DFT results

Crystal & Symmetry & Method & Density of states within about 0.2 eV of the Fermi level [states/eV per atom] \\
\hline
NbTi & Pm-3m & r2SCAN+SOC & 1.965 \\